Computed values

## orthorhombic VS4 (vanadium sulfide) (Cccm)
DFT-r2SCAN results
largest atomic moment: 1.02 μB
magnetisation: 0.00 T
lead of parallel spins over the best other order: -152.1 meV per magnetic atom

## monoclinic FePdF5 (iron palladium fluoride) (C2/c)
DFT-r2SCAN results
magnetic moment: 0.00 μB/atom